DFT results

Mn2FeIr5 (P4/mmm)
functional: DFT (r2SCAN)
maximum on-site magnetic moment: 3.48 μB
Js: 0.00 T
Fermi-level spin polarization magnitude: 0.0 %
ferromagnetic stabilization energy relative to the lowest competing magnetic order: -225 meV per magnetic atom